Calculated properties

Crystal	System	Theory	Shorter of the two Ru-C distances involved in the reaction at the transition state [Å]	Larger reactive Ru-C separation at the transition state [Å]
clean Ru(0001) surface	reaction Ru(tmm)(CO)3 → Ru(tmm)(CO)2* + CO* (Ru(tmm)(CO)3 = tricarbonyl(trimethylenemethane)ruthenium) at a full inhibitor layer of aniline (bound by aniline → C6H6N* + ½ H2; 1.9 per nm²), less one molecule per cell,, 1.57 nm² cell	r²SCAN+rVV10	1.89	2.36